Calculated properties

compound	symmetry	functional	result
V2Te	P4/nmm	LDA (VWN)	density of states within about 0.2 eV of the Fermi level 0.906 states/eV per atom
Ti5Pt3	Cmmm, No. 65	DFT-LDA	density of states within about 0.2 eV of the Fermi level 1.336 states/eV per atom
RhIn2	Fm-3m, No. 225	WC	density of states within about 0.2 eV of the Fermi level 0.518 states/eV per atom; mean Fermi velocity 8.436 10⁵ m/s
Sr2RuAuSi2	P-4m2, No. 115	GGA-PBEsol	density of states within about 0.2 eV of the Fermi level 0.408 states/eV per atom; shear modulus (Hill average) 30.14 GPa; Young's modulus (Hill average) 69.94 GPa; elastic constant C11 122.3 GPa; elastic constant C12 46.44 GPa; elastic constant C13 23.01 GPa
La2Ni2GaAs	P-6m2, No. 187	GGA-PBEsol	density of states within about 0.2 eV of the Fermi level 0.779 states/eV per atom; shear modulus (Hill average) 12.57 GPa; Young's modulus (Hill average) 36.08 GPa; elastic constant C11 132.8 GPa; elastic constant C12 107.1 GPa; elastic constant C13 67.67 GPa
Mo2Ir	I4/mmm, No. 139	r²SCAN+SOC	density of states within about 0.2 eV of the Fermi level 0.492 states/eV per atom; mean Fermi velocity 5.809 10⁵ m/s; Drude plasma energy (mean over directions) 5.797 eV; Drude plasma energy (in the basal plane) 6.429 eV; Drude plasma energy (along c) 4.260 eV; resistivity times mean free path, ρλ (mean over directions) 10.04 10⁻¹⁶ Ω m²
BaIn2	P6/mmm, No. 191	DFT-LDA	density of states within about 0.2 eV of the Fermi level 0.834 states/eV per atom; mean Fermi velocity 3.264 10⁵ m/s; shear modulus (Hill average) 20.52 GPa; Young's modulus (Hill average) 51.67 GPa; elastic constant C11 84.71 GPa; elastic constant C12 28.36 GPa
WPtAl2	P4/mmm, No. 123	r²SCAN	density of states within about 0.2 eV of the Fermi level 0.432 states/eV per atom; mean Fermi velocity 7.028 10⁵ m/s; Drude plasma energy (mean over directions) 6.601 eV; Drude plasma energy (in the basal plane) 6.267 eV; Drude plasma energy (along c) 7.223 eV; resistivity times mean free path, ρλ (mean over directions) 9.011 10⁻¹⁶ Ω m²